Computed values

When wz-ZnO:Li,Ga with 8.33% Li and 8.33% Ga as percentages of all cation sites (stress-free, one quasi-random Zn40Li4Ga4O48 cell, single domain) is calculated with LDA (remark: not checked against measurements), the elastic modulus C11 is 206 GPa, the elastic modulus C12 is 124 GPa, the elastic modulus C13 is 107 GPa, the elastic modulus C33 is 206 GPa and the elastic modulus C44 is 38 GPa.
We ran B2GP-PLYP-D3(BJ)//ωB97X-D3(BJ) on the gas-phase dissociation Rh(Me-amd)(C2H4)2 → Rh(C2H4)2 + Me-amd (Me-amd: N,N'-dimethylacetamidinato) (remark: not checked against measurements) and found that its bond strength (BDE, 0 K) is 3.60 eV.